Computed values

Hf2ZrNbS8 (space group Pm) by HISS => electronic DOS in a window of about ±0.4 eV centered on the Fermi energy 0.213 states/eV per atom
trigonal discandium carbide (space group P-3m1) by DFT-HSE06 => electronic DOS in a window of about ±0.4 eV centered on the Fermi energy 0.552 states/eV per atom
Ca2RhIn8 (space group P4/mmm) by DFT (LDA) => electronic DOS in a window of about ±0.4 eV centered on the Fermi energy 0.426 states/eV per atom
CrTiTaC3 (space group Cm) by DFT (LDA) => electronic DOS in a window of about ±0.4 eV centered on the Fermi energy 0.399 states/eV per atom, spin polarisation near the Fermi level 1.40 %, largest local spin magnetic moment μ_spin 0.879 μ_B
orthorhombic Mo2VReTe8 (space group Pmm2), Br on the Te site (next to 2 Mo and 1 Re), 12.5% Br by MS-PBEl => electronic DOS in a window of about ±0.4 eV centered on the Fermi energy 0.388 states/eV per atom, spin polarisation near the Fermi level -17.43 %, largest local spin magnetic moment μ_spin 1.065 μ_B
monoclinic Ir3Ni5Si8 (space group Cm), Pt on the Ir site (6-fold site), 1 in 6 by HISS => electronic DOS in a window of about ±0.4 eV centered on the Fermi energy 0.149 states/eV per atom
rhombohedral PtAgBi6 (space group R-3), Cd on the Ag site, 1 in 4 by r2SCAN+SOC (remark: doubtful) => electronic DOS in a window of about ±0.4 eV centered on the Fermi energy 0.518 states/eV per atom
trigonal V5Mo (space group P-3m1), neutral vanadium-on-Mo antisite, 36-atom cell by DFT-r2SCAN => electronic DOS in a window of about ±0.4 eV centered on the Fermi energy 1.398 states/eV per atom
tetragonal Fe2NiGa (space group P4/mmm), neutral Fe-on-Ga antisite, 32-atom cell by DFT-r2SCAN => electronic DOS in a window of about ±0.4 eV centered on the Fermi energy 0.626 states/eV per atom, spin polarisation near the Fermi level -54.87 %, total magnetic moment per cell 46.7 μ_B, largest local spin magnetic moment μ_spin 2.892 μ_B
tetragonal Sc5RhAg4 (space group P4/mmm) by r2SCAN+D3(BJ) => electronic DOS in a window of about ±0.4 eV centered on the Fermi energy 0.771 states/eV per atom
tetragonal CaMg5Y4 (space group P4/mmm), neutral Y-on-Mg antisite (site 2 of 3), 40-atom cell by r2SCAN+D3(BJ) => electronic DOS in a window of about ±0.4 eV centered on the Fermi energy 0.971 states/eV per atom
triclinic W2TlInO2Br8 (space group P-1) by rev-vdW-DF2 (remark: doubtful: it relaxed to a cell whose proportions differ from the given one's by over 8%) => electronic DOS in a window of about ±0.4 eV centered on the Fermi energy 0.569 states/eV per atom, mixing energy relative to WTlOBr4 and WInOBr4 in the C2/m structure -0.609 meV/atom